Computed values

Task: estimate the HSE06 on r2SCAN geometries result for a Ga atom (neighbours O at 1.82, 1.85 and 1.87 Å; nearest metal Zn at 2.88 Å; 1.65 Å from the defect) with the most spin in its sphere at an O vacancy (charge +1; the missing O was bonded to 1 In and 2 Ga; nearest metals Ga at 1.7 Å, In at 2.2 Å, Ga at 2.5 Å, Zn at 3.0 Å and Ga at 3.5 Å) in low-density a-InGaZnO₄ (ρ = 5.53 g/cm³) (remark: a learned potential made the glass; it may ionize in a larger cell; this form is never the stable one in HSE06).
Answer: net s spin on the atom (in its PAW sphere) 0.097 electrons, net p spin on the atom (in its PAW sphere) 0.099 electrons and net d spin on the atom (in its PAW sphere) 0.011 electrons